First-principles data

Calculations on the adsorbed product of the step O-HfCl2(OH)* + H2O → O-HfCl(OH)2* + HCl (earlier: HfCl4 binds at O-H and loses Cl as HCl, then H2O replaces the grafted group's Cl with OH, releasing HCl) on (101)-oriented α-cristobalite SiO₂ with a single-silanol surface concentration of 4.9 × 10¹⁴ cm⁻² (surface concentration Γ = 0.61 nm⁻²) with r2SCAN on r2SCAN+rVV10 geometries (remark: the product may have lower forms) yield a shift of the vacuum level by the adsorbate (relative to the adsorbate-free surface) of -0.34 eV.